{"formula": "TS of the protolysis Ti(CH3)Cl3(g) + HI(g) → TiCl3I(g) + CH4(g)", "case": "singlet path", "xc": "ωB97X-D3(BJ)", "Ti-C distance (breaking bond) [Å]": 2.14, "Ti-C Mayer bond order (breaking bond)": 0.95, "H-I distance (breaking bond) [Å]": 1.72, "H-I Mayer bond order (breaking bond)": 0.66, "Ti-I distance (forming bond) [Å]": 3.03, "Ti-I Mayer bond order (forming bond)": 0.46}